Se6TaTe2W3 in P-6m2, neutral vacancy on the Te sublattice (V_Te), relative to the pure elements, supercell of 36 atoms | r²SCAN+SOC (remark: doubtful: it includes the strain energy of another functional's geometry) | formation energy: 2.1 eV
BIr2NiSc in P4/mmm, neutral Ni on the Ir site (Ni_Ir), relative to the pure elements, supercell of 30 atoms | LDA (remark: doubtful: it includes the strain energy of another functional's geometry) | formation energy: 0.6 eV
MnNi6Zn in P4/mmm, neutral vacancy on the Ni sublattice (V_Ni) (site 2 of 2), relative to the pure elements, supercell of 32 atoms | r²SCAN | formation energy: 1.7 eV
AlIn2Mg9 in P4/mmm, neutral vacancy on the Mg sublattice (V_Mg) (site 1 of 4), relative to the pure elements, supercell of 48 atoms | HSE06 (remark: doubtful: it includes the strain energy of another functional's geometry) | formation energy: 0.8 eV